Ca-Y-Lu-Co compound Ca$_{3}$YLu$_{2}$Co$_{6}$ in Cmmm by DFT-LDA → DOS near E$_{F}$ (about ±0.4 eV) 1.548 states/eV per atom
CsKSe (cesium potassium selenide) in P4/nmm by sX-LDA → calculated VBM–CBM gap 2.62 eV
Pd5Mg in Cmmm by PET-OMat-S (machine-learned potential) → lowest q = 0 optical phonon frequency ν$_{opt}$ (minus sign if imaginary) 113.0 cm-1
LiCaAs (lithium calcium arsenide) in P4/nmm by r²SCAN → calculated E$_{g}$ (direct) 1.714 eV
TaTiNb$_{4}$Si$_{4}$ (tantalum titanium niobium silicide) in P4/m by MS1 → DOS near E$_{F}$ (about ±0.4 eV) 0.472 states/eV per atom, ΔE$_{mix}$ vs. P4/mbm TiNb$_{2}$Si$_{2}$ and P4/mbm TaNb$_{2}$Si$_{2}$ -1.905 meV per atom
ZrSn2S4Se2 in P3m1, -1.5% uniaxial strain along [11-20] by HSE06+D3(BJ) → calculated E$_{g}$ (direct) 1.687 eV, strain energy per atom 2.100 meV per atom, uniaxial stress (+ tensile, − compressive) -2.031 GPa
Ba2Sb2O7 in Imma by evGW0@r²SCAN → calculated VBM–CBM gap 3.37 eV
Sr-Er-Ir compound SrErIr$_{4}$ in F-43m by GGA-PBEsol → D$_{calc}$ 15.78 g/cm^3, avg. NN distance r$_{NN}$ 2.820 Å, lattice parameter along the a axis 7.553 Å, average of the 16 shortest interatomic distances from the Er site 3.166 Å